Compound; Symmetry; Method; Result
monoclinic Sr2DyNbO6; P21/c; r²SCAN; "one-dimensional r.m.s. amplitude of vibration of strontium atoms at 298 K 0.088 angstrom; one-dimensional r.m.s. amplitude of vibration of dysprosium atoms at 298 K 0.063 angstrom; one-dimensional r.m.s. amplitude of vibration of niobium atoms at 298 K 0.058 angstrom; one-dimensional r.m.s. amplitude of vibration of oxygen atoms at 298 K 0.092 angstrom"
Sr3Ga3Ge2SbO14; P321; r²SCAN; "one-dimensional r.m.s. amplitude of vibration of strontium atoms at 298 K 0.087 angstrom; one-dimensional r.m.s. amplitude of vibration of gallium atoms at 298 K 0.075 angstrom; one-dimensional r.m.s. amplitude of vibration of germanium atoms at 298 K 0.074 angstrom; one-dimensional r.m.s. amplitude of vibration of antimony atoms at 298 K 0.067 angstrom; one-dimensional r.m.s. amplitude of vibration of oxygen atoms at 298 K 0.099 angstrom"
cubic TlCoF3; Pm-3m; r2SCAN+U; "one-dimensional r.m.s. amplitude of vibration of thallium atoms at 298 K 0.117 angstrom; one-dimensional r.m.s. amplitude of vibration of cobalt atoms at 298 K 0.078 angstrom; one-dimensional r.m.s. amplitude of vibration of fluorine atoms at 298 K 0.115 angstrom"
211 MAX phase Ti2AlC; -; r²SCAN; "one-dimensional r.m.s. amplitude of vibration of titanium atoms at 298 K 0.055 angstrom; one-dimensional r.m.s. amplitude of vibration of aluminum atoms at 298 K 0.086 angstrom; one-dimensional r.m.s. amplitude of vibration of carbon atoms at 298 K 0.061 angstrom"
tetragonal Ba2Ca2SbAsO; I4mm; r2SCAN+rVV10; "one-dimensional r.m.s. amplitude of vibration of barium atoms at 298 K 0.104 angstrom; one-dimensional r.m.s. amplitude of vibration of calcium atoms at 298 K 0.095 angstrom; one-dimensional r.m.s. amplitude of vibration of antimony atoms at 298 K 0.090 angstrom; one-dimensional r.m.s. amplitude of vibration of arsenic atoms at 298 K 0.096 angstrom; one-dimensional r.m.s. amplitude of vibration of oxygen atoms at 298 K 0.098 angstrom"
PbUO4; Pbcm; r²SCAN; "one-dimensional r.m.s. amplitude of vibration of lead atoms at 298 K 0.117 angstrom; one-dimensional r.m.s. amplitude of vibration of uranium atoms at 298 K 0.069 angstrom; one-dimensional r.m.s. amplitude of vibration of oxygen atoms at 298 K 0.113 angstrom"
Sr3YRhO6; R-3c; r²SCAN; "one-dimensional r.m.s. amplitude of vibration of strontium atoms at 298 K 0.075 angstrom; one-dimensional r.m.s. amplitude of vibration of yttrium atoms at 298 K 0.063 angstrom; one-dimensional r.m.s. amplitude of vibration of rhodium atoms at 298 K 0.056 angstrom; one-dimensional r.m.s. amplitude of vibration of oxygen atoms at 298 K 0.081 angstrom"
SrCaAuBi; F-43m; r2SCAN+rVV10; "one-dimensional r.m.s. amplitude of vibration of strontium atoms at 298 K 0.117 angstrom; one-dimensional r.m.s. amplitude of vibration of calcium atoms at 298 K 0.124 angstrom; one-dimensional r.m.s. amplitude of vibration of gold atoms at 298 K 0.199 angstrom; one-dimensional r.m.s. amplitude of vibration of bismuth atoms at 298 K 0.114 angstrom"
tetragonal CaMg6NiO8; P4/mmm; r2SCAN+U; "one-dimensional r.m.s. amplitude of vibration of calcium atoms at 298 K 0.057 angstrom; one-dimensional r.m.s. amplitude of vibration of magnesium atoms at 298 K 0.068 angstrom; one-dimensional r.m.s. amplitude of vibration of nickel atoms at 298 K 0.063 angstrom; one-dimensional r.m.s. amplitude of vibration of oxygen atoms at 298 K 0.068 angstrom"
β-Y2Si2O7; C2/m; r²SCAN; "one-dimensional r.m.s. amplitude of vibration of yttrium atoms at 298 K 0.069 angstrom; one-dimensional r.m.s. amplitude of vibration of silicon atoms at 298 K 0.064 angstrom; one-dimensional r.m.s. amplitude of vibration of oxygen atoms at 298 K 0.090 angstrom"
tetragonal Na2PtH4; I4/mmm; r²SCAN; "one-dimensional r.m.s. amplitude of vibration of sodium atoms at 298 K 0.144 angstrom; one-dimensional r.m.s. amplitude of vibration of platinum atoms at 298 K 0.114 angstrom; one-dimensional r.m.s. amplitude of vibration of hydrogen atoms at 298 K 0.191 angstrom"
orthorhombic K2TiF5; Pnma; r2SCAN+U; "one-dimensional r.m.s. amplitude of vibration of potassium atoms at 298 K 0.137 angstrom; one-dimensional r.m.s. amplitude of vibration of titanium atoms at 298 K 0.094 angstrom; one-dimensional r.m.s. amplitude of vibration of fluorine atoms at 298 K 0.139 angstrom"